With r2SCAN with HSE06 band edges, we obtain for Co replacing Ta in γ-TaON (Wyckoff 4i, at 0.19 0 0.8 in direct coordinates) an unpaired-electron count n_unp at a net charge of -4 of 2.
Calculations on Al replacing Si in triclinic Na2Ca3Si6O16 (P-1, triclinic) (Wyckoff 2i, at 0.11 0.9 0.86 in direct coordinates) with r2SCAN with HSE06 band edges (remark: further charges may be stable) yield an unpaired-electron count n_unp at a net charge of 0 of 1 and an unpaired-electron count n_unp at a net charge of -1 of 0.00.